Calculated properties

formula, symmetry, case, method, result
YCu3O3, P2/c, -, DFT (r2SCAN), volume 13.6 Å³/atom
YInW2N6, C2/c, -, DFT (r2SCAN), formation energy -0.72 eV/atom
Cr₄Co₄Ga₃, I4/mmm, -, DFT (r2SCAN), volume 12.0 Å³/atom
YPdRuO5, C2/m, -, DFT (r2SCAN), density 5.51 g/cm³; energy above competing phases 329 meV/atom; cohesive energy 5.14 eV/atom; states at Fermi level 0.13 per eV per atom
Au₇Sn₂C, P1̄, -, DFT (r2SCAN), formation energy -0.02 eV/atom
TiSiTe3, P-1, -, DFT (r2SCAN), calculated band gap 0.35 eV
Mn2ZrO6, P42/mnm, -, DFT (r2SCAN), lead of the best altermagnetic order over the best other -19.6 meV per magnetic atom
Rb₄Ge₃SiTe₆, P2₁, non-spin-polarized, r²SCAN+rVV10, density 4.39 g/cm³; cohesive energy 3.04 eV/atom